Calculated properties

NaCuThSe<sub>3</sub> (space group Cmcm) by DFT-HSE06 → calculated bandgap energy 2.3 eV
Ba<sub>2</sub>LuBiO<sub>6</sub> (space group Fm-3m) by DFT-r2SCAN → calculated bandgap energy 2.3 eV
RbKHgO (space group Imm2) by DFT-HSE06 → calculated bandgap energy 1.2 eV
Cs<sub>3</sub>Ca<sub>2</sub>PuO<sub>6</sub> (space group C2/m) by DFT-HSE06 → calculated bandgap energy 2.8 eV